crystal  theory  remark  result
Sr₂ZnN₂ (001) [I4/mmm] deposited on MoS₂ (0001) [P6₃/mmc]  r2SCAN+rVV10  -  ideal work of separation (W_sep) 0.725 J/m²; shortest interatomic distance across the interface 3.18 Å; interface dipole (ID) -2.91 eV
TaN-ended ε-TaN-structured TaN (0001) with a NiAl (110) overlayer  r2SCAN+rVV10  -  separation work 2.44 J/m²; work of adhesion (limited to the metal's work of cohesion) 2.44 J/m²; Young contact angle θ_Y 77.4 deg; interfacial separation 2.01 Å
Fm-3m Pt(100) on I-43m Ca4Al6O13(100)  r2SCAN+rVV10  this method failed a lab check: work of separation  ideal work of separation (W_sep) 0.896 J/m²
Fdd2 Au2O3(100) on P63/mmc MoSe2(0001)  r2SCAN+rVV10  -  ideal work of separation (W_sep) 0.478 J/m²; shortest interatomic distance across the interface 2.48 Å; interface dipole (ID) 1.14 eV